Calculated properties

optB88-vdW//rev-vdW-DF2 predicts that the reaction Ru(hfac)(CO)2* → Ru(hfac)(CO)* + CO* on Ru(0001) (hfac: hexafluoroacetylacetonate) (remark: this method puts whole depositions too far uphill) has a reaction energy (each species adsorbed separately) of 0.07 eV.